| crystal | symmetry | system | functional | remark | result |
|---|---|---|---|---|---|
| rhombohedral Co₅RhO₈ | R3̄m, no. 166 | - | r²SCAN+U | - | constant-volume specific heat (Cv, 298 K) 0.467 J/g·K |
| orthorhombic SnO (tin monoxide) | Pmn2₁, no. 31 | calculated at 300 K | r²SCAN+rVV10 | - | frequency below which phonons contribute 50% of κL in 100 nm grains 53 cm-1; frequency below which phonons contribute 90% of κL in 100 nm grains 154 cm-1 |
| monoclinic GdY₃O₆ | C2, no. 5 | - | DFT-r2SCAN | - | one-dimensional rms displacement of Gd atoms at 0 K 0.030 Å; one-dimensional rms displacement of Y atoms at 0 K 0.034 Å; one-dimensional rms displacement of O atoms at 0 K 0.055 Å |
| tetragonal ZrTe₄ | P4/mcc, no. 124 | - | r²SCAN+rVV10 | - | phonon cut-off frequency ν_max 222 cm-1; average phonon frequency 115 cm-1; Debye temperature from the mean phonon frequency 221 K; largest phonon band gap 0 cm-1; zero-point energy 21.4 meV per atom; constant-volume specific heat (Cv, 298 K) 0.201 J/g·K |
| monoclinic BaNb₂O₆ (barium metaniobate) | C2/m, no. 12 | calculated at 300 K | DFT-r2SCAN | - | phonon thermal conductivity in the a direction inside one 100 nm grain 2.1 W/mK; intragrain lattice thermal conductivity along b for a grain size of 100 nm 4.1 W/mK; κL ∥ c (within one 100 nm grain) 1.6 W/mK |
| tetragonal Na₃UF₈ | I4/mmm, no. 139 | - | r²SCAN+U | - | net magnetization 0.08 Bohr magnetons per atom |
| LaY2TaO7 | Cmcm | - | DFT-r2SCAN | - | % change in a per 1% change in cell volume 0.37; percent change in lattice parameter b per 1% change in volume 0.35; per cent change in c-axis length for a unit-cell volume change of 1 per cent 0.28 |
| tetragonal ordered Mg₀.₂Cd₀.₈Te | I4̄m2, no. 119 | - | r²SCAN and r²SCAN+rVV10 | signs depend on the cell's orientation | electronic contribution to the Pockels coefficient r51 4.20 pm/V; electronic contribution to the Pockels coefficient r13 4.13 pm/V |